DFT results

With r²SCAN, we obtain for the vacancy–antimony complex (V_Si–Sb_Si) in Si (global-minimum configuration found for each charge state) (remark: the spin is unsure) a minimum principal component of the elastic dipole tensor for q = 0 (positive = expansive) of -15.2 eV, a middle principal value of the elastic dipole tensor Pij at q = 0 (positive = expands the crystal) of -0.4 eV and an elastic dipole tensor, max. principal value (q = 0, > 0 for expansion) of 3.8 eV.
Calculations on tetragonal (P42/nmc) Hf0.75Zr0.25O2 with Ca on 6.25% of the cation sites and compensating vacancies on 3.12% of the O sites (stress-free, one quasi-random Hf23Zr7Ca2O62 cell) with LDA (remark: the same calculation in r2SCAN+rVV10 missed its lab check; the tetragonal cell is distorted, and is tetragonal only on average; linear only in small fields) yield an average low-frequency dielectric constant at constant strain of 34.5, a lowest principal static κ at fixed strain of 25.1, an intermediate principal component of the static permittivity tensor (clamped) of 33.9 and a largest principal static dielectric constant at fixed strain of 44.4.